Computed values

Within spin-polarized r²SCAN+rVV10 on geometries relaxed without spin, a polar Pca2_1 ZrO2(001) slab between the Ti faces of two TiN(111) electrodes shorted together (NaCl-type TiN strained onto a film of 6 cation planes, sharp-interface monodomain model, polarization relative to the cubic CaF₂-type structure) (remark: the same calculation in r2SCAN+rVV10 missed its lab check; the film is so thin that its interfaces distort its middle; includes any change in the interface's bonding) is found to have a change in the interfacial barrier EC − EF on ferroelectric switching (P away from minus toward the electrode) of 0.24 eV.

Within PBEsol on r²SCAN+rVV10 geometries, a shorted capacitor of polar (Pca21) Hf0.5Zr0.5O2 (001) between NbN(001) electrodes (8 cation planes thick, ordered alloy, rock-salt NbN strained to fit the film, abrupt single-domain model, polarization counted from cubic fluorite) (remark: the same calculation in r2SCAN+rVV10 missed its lab check; the electrode is strained by up to 6.6%; includes any change in the interface's bonding) is found to have a change in the interfacial barrier EC − EF on ferroelectric switching (P away from minus toward the electrode) of 0.73 eV.

Within PBEsol with a finer k-mesh on r²SCAN+rVV10 geometries, a P4mm BaTiO3(001) ferroelectric capacitor with RuO2-terminated SrRuO3(001) top and bottom electrodes in short circuit (BaO-terminated film of 17 cation planes under -2% biaxial strain, cubic perovskite SrRuO3 electrodes coherently strained to the film, sharp interfaces, monodomain) (remark: the same calculation in r2SCAN+rVV10 missed its lab check; sensitive to spin; carriers spilled into the film in r2SCAN+rVV10, so barriers and fields reflect a pinned band edge, not the interface; includes any change in the interface's bonding) is found to have a change in the interfacial barrier EC − EF on ferroelectric switching (P away from minus toward the electrode) of 1.13 eV.

Within LDA on r²SCAN+rVV10 geometries, a short-circuited capacitor of tetragonal P4mm BaTiO3(001) with TiN(001) electrodes (16 cation planes thick, ending in TiO2 below and BaO above, rock-salt TiN strained to fit the film, abrupt single-domain model, at the top electrode) (remark: the same calculation in r2SCAN+rVV10 missed its lab check; the electrode is strained by up to 6.1%; carriers spilled into the film in r2SCAN+rVV10, so barriers and fields reflect a pinned band edge, not the interface; rough, as the potential in the film isn't linear; includes any change in the interface's bonding) is found to have a change in the interfacial barrier EC − EF on ferroelectric switching (P away from minus toward the electrode) of -0.30 eV.